Calculated properties

1. SnHgS2 (space group P-1): SevenNet-0 (machine-learned potential) (remark: doubtful) enthalpy of formation -0.25 eV/atom
2. V2W7 (space group P-3m1), Mo substituting for W (next to 1 V and 7 W), 1 in 28: SCAN density of states N(E) averaged over approximately EF ± 0.4 eV 0.421 states/eV per atom
3. GaAl5N5P (space group Cm), C_N (site 2 of 5), site fraction 1/15: DFT-HSE06 (remark: doubtful) computed widest band gap in the vicinity of the Fermi level 1.121 eV, net magnetic moment of the simulation cell (spin only) 0.000 μ_B, largest atomic spin magnetic moment 0.000 μ_B
4. Ta4CoSi (space group P4/mcc), (101)-oriented surface, 5.8 Å thick film: HISS density of states N(E) averaged over approximately EF ± 0.2 eV 0.436 states/eV per atom